Computed values

Task: estimate the PBEsol on HSE06 geometries result for Mg on Zn's site next to a vacancy of Zn in InGaZnO4 (space group P2/m) (Ga and Zn ordered in rows, charge -1, spin 1/2, about C1 symmetry, nucleus: In with 6 O at 2.09 to 2.24 Å, 4.73 Å from the atom with the most spin) (remark: this charge is never the stable one).
Answer: ¹¹⁵In nuclear quadrupole coupling constant -186 MHz and Voronoi spin population of the atom 0.000 electrons